Calculated properties

Co2 Ge2 U1 [I4/mmm] ((001) biaxial strain, ε = +0.8%) was studied in WC (remark: doubtful: the cells may be in different spin or electronic states, so their differences needn't come from the stated change), where its D(E) averaged from about 0.2 eV below to about 0.2 eV above EF equals 2.696 states/eV per atom and its largest single-site spin moment (m_max) equals 0.000 μB. Al4 C5 Ta1 [I4/m] was studied in AM05, where its D(E) averaged from about 0.2 eV below to about 0.2 eV above EF equals 0.485 states/eV per atom.